DFT results

When trigonal Cd8SSe4Te3 (P3m1, No. 156) (+0.5% (0001) biaxial strain) is calculated with DFT-PBE, the energy relative to the unstrained cell is 0.200 meV/atom and the mean in-plane stress, positive in tension is 0.349 GPa.
We ran MACE-MPA-0 (machine-learned potential) on orthorhombic NiSi (Pmmn, No. 59) (-2.4% uniaxial deformation along [010]) (remark: doubtful: it relaxed to a cell whose proportions differ from the given one's by over 8%) and found that its energy relative to the unstrained cell is 1.993 meV/atom and its uniaxial stress, positive in tension is -2.268 GPa.
When C49 TiSi2 (Cmcm, No. 63) (+4.5% [100]/[010] shear strain) is calculated with PET-MAD-S 1.6 (machine-learned potential), the energy relative to the unstrained cell is 10.12 meV/atom and the shear stress is 5.050 GPa.
We ran GFN1-xTB (tight binding) on zinc-blende BeSe (-3.6% uniaxial deformation along [111]) and found that its energy relative to the unstrained cell is 14.28 meV/atom and its uniaxial stress, positive in tension is -7.574 GPa.
We ran DFT-PBEsol on Si2CGe (I-42d) (-0.75% biaxial strain in the (100) plane) and found that its energy relative to the unstrained cell is 1.469 meV/atom and its mean in-plane stress, positive in tension is -1.908 GPa.
We ran DFT-PBEsol on orthorhombic LiNbO3 (Pna21, No. 33) (ε_biax = +2.4% in the (001) plane, all other strains zero) and found that its energy relative to the unstrained cell is 8.755 meV/atom and its mean in-plane stress, positive in tension is 5.742 GPa.
When rhombohedral Ge3Si3N8 (R3, No. 146) (uniaxial strain ∥ [0001]: +1.5%, transverse dimensions constant) is calculated with MACE-MPA-0 (machine-learned potential), the energy relative to the unstrained cell is 3.135 meV/atom and the uniaxial stress, positive in tension is 6.129 GPa.
When monoclinic TiMoSi2 (P21/m, No. 11) (-3.6% uniaxial deformation along [001]) is calculated with MACE-MPA-0 (machine-learned potential) (remark: doubtful: it relaxed to a cell whose proportions differ from the given one's by over 8%), the energy relative to the unstrained cell is 7.509 meV/atom and the uniaxial stress, positive in tension is -4.295 GPa.